[hybrid DFT (HSE06)] Co4Ni in Immm, (001) surface, 6.1 Å film: work function = 3.93 eV